| Crystal | Symmetry | Method | Magnitude of the Ru spin magnetic moment with spin-orbit coupling [μB] |
|---|---|---|---|
| BiRuO5 | P1 | r²SCAN+rVV10 | 0.43 |